Compound & Space group & System & Functional & Result \\
\hline
cubic Y2O3 & - & Si_Y-Ge_Y complex, charge 0, on the Y site with 6 O at 2.25 to 2.33 Å and the Y site with 6 O at 2.28 Å & r²SCAN & Bader charge of O (one atom 3.3 Å from the defect's centre) -1.43 e; Bader charge of Y (one atom 3.5 Å from the defect's centre) 2.22 e; Bader charge of O (one atom 3.6 Å from the defect's centre, the lower in value of 2 sorts there) -1.59 e; Bader charge of O (one atom 3.6 Å from the defect's centre, the higher in value of 2 sorts there) -1.42 e; Bader charge of O (one atom 3.8 Å from the defect's centre) -1.42 e; Bader charge of O (one atom 4.4 Å from the defect's centre) -1.42 e \\
monoclinic ZrO2 & P21/c & Cl on O's site next to Y on Zr's site, charge 0, on the O site with 3 Zr at 2.05 to 2.16 Å & r²SCAN & Bader charge of O (mean over 2 atoms 2.2 Å from the defect's centre) -1.35 e; Bader charge of O (one atom 2.3 Å from the defect's centre) -1.36 e; Bader charge of O (one atom 2.6 Å from the defect's centre) -1.32 e; Bader charge of Zr (one atom 2.8 Å from the defect's centre) 2.59 e; Bader charge of Zr (one atom 2.9 Å from the defect's centre) 2.60 e; Bader charge of O (one atom 3.0 Å from the defect's centre) -1.29 e \\